Computed values

With r²SCAN, we obtain for Ru (space group Fm-3m) (under a constant hydrostatic tension of 2 GPa, in tension along [111], other stresses relaxed, stress and strain counted from the hydrostatic state) a transverse strain (perpendicular to the load and to [1-10], at 1% tensile strain) of -0.2 % and a transverse strain (perpendicular to the load and to [1-10], at 2.5% tensile strain) of -0.4 %.
With r²SCAN, we obtain for zirconium nitride (space group Fm-3m, #225) (stretched along [111], otherwise unconstrained) a transverse strain (perpendicular to the load and to [1-10], at 1% tensile strain) of -0.3 %, a transverse strain (perpendicular to the load and to [1-10], at 2.5% tensile strain) of -0.7 %, a transverse strain (perpendicular to the load and to [1-10], at 5% tensile strain) of -1.3 %, a transverse strain (perpendicular to the load and to [1-10], at 7.5% tensile strain) of -1.9 %, a transverse strain (perpendicular to the load and to [1-10], at 10% tensile strain) of -2.4 % and a transverse strain (perpendicular to the load and to [1-10], at 12.5% tensile strain) of -2.8 %.
With r²SCAN, we obtain for pentamolybdenum trisilicide (space group I4/mcm, #140) (W5Si3 prototype, [001] tensile loading, all other stresses zero) (remark: past the first instability in r2SCAN) a transverse strain (perpendicular to the load and to [100], at 40% tensile strain) of -6.6 %, a transverse strain (perpendicular to the load and to [100], at 42.5% tensile strain) of -6.8 % and a transverse strain (perpendicular to the load and to [100], at 45% tensile strain) of -7.1 %.
With r2SCAN+rVV10, we obtain for tin disulfide (space group P-3m1, #164) (1T, tensile strain along [10-10] with all other stresses allowed to relax) a transverse strain (along [-12-10], at 1% tensile strain) of -0.2 %, a transverse strain (along [-12-10], at 2.5% tensile strain) of -0.5 %, a transverse strain (along [-12-10], at 5% tensile strain) of -0.9 %, a transverse strain (along [-12-10], at 7.5% tensile strain) of -1.3 %, a transverse strain (along [-12-10], at 10% tensile strain) of -1.5 % and a transverse strain (along [-12-10], at 12.5% tensile strain) of -1.7 %.